hexagonal tantalum diboride; LAK; electronic density of states near the Fermi level (within about 0.2 eV): 0.336 states/eV per atom; average Fermi velocity: 8.846 10⁵ m/s
MoW₂Nb in C2/m, C2/m order with 67% unlike pairs; revPBE (remark: doubtful: it includes the strain energy of another functional's geometry); energy relative to the ordered P2/m structure: -1.067 meV/atom
SrCr2As2 in I4/mmm, +2.4% uniaxial strain along [001]; PBE; volume: 20.3 Å^3/atom
Cu3Au-type Cu₃Pt; optB88-vdW (remark: doubtful); average Fermi velocity: 6.122 10⁵ m/s